Calculated properties

short-circuited Pt(111)/wurtzite Al0.67Sc0.33N(0001)/Pt(111) capacitor, 8 cation planes thick, ordered alloy with zigzag chains of the rarer cation, at -2% biaxial strain, fcc Pt strained to fit the film, abrupt single-domain model, planes counted from the interface that the polarization points away from by r2SCAN+rVV10 (remark: not checked against measurements) => out-of-plane polar displacement of cations relative to anions in cation layer 1 0.50 Å, out-of-plane polar displacement of cations relative to anions in cation layer 2 0.58 Å, out-of-plane polar displacement of cations relative to anions in cation layer 3 0.58 Å, out-of-plane polar displacement of cations relative to anions in cation layer 4 0.58 Å, out-of-plane polar displacement of cations relative to anions in cation layer 5 0.57 Å, out-of-plane polar displacement of cations relative to anions in cation layer 6 0.57 Å